Simulation summary

Crystal & System & Method & Remark & Back bonds broken per computational cell \\
\hline
rearranged form of bare monoclinic HfO2(001), after replacing 11.4 O per nm² by S & periodic surface cell, 1.05 nm² in area & r2SCAN+rVV10 & a rebuilt layer, which a real surface needn't reach & 6 \\
silicon (110), monolayer hydrogen-terminated (one H per top Si atom), after 2.4 H per nm² are replaced by fluorine & periodic surface cell, 1.25 nm² in area & r2SCAN+rVV10 & - & 0.0 \\